Simulation summary

## ZrMoO5 (space group C2/c), Cl substituting for O (site 2 of 3), 1 in 20
vdW-DF results
total magnetization of the cell: 1 μ_B
highest spin magnetic moment among all atomic sites: 0.680 μ_B

## zinc-blende beryllium selenide, phosphorus dopant on a beryllium site, 1-in-27 replacement
mBJ results
total magnetization of the cell: 1 μ_B
highest spin magnetic moment among all atomic sites: 0.291 μ_B

## Ruddlesden-Popper Sr2TiO4 (space group I4/mmm), Sc substituting for Sr, 1 in 10
HSE06 results
remark: doubtful
total magnetization of the cell: 0.500 μ_B
highest spin magnetic moment among all atomic sites: 0.104 μ_B

## sillimanite (Al₂SiO₅), chromium dopant on an aluminum site (6-fold site), 1-in-8 replacement
r2SCAN+rVV10 results
total magnetization of the cell: 3 μ_B
highest spin magnetic moment among all atomic sites: 2.550 μ_B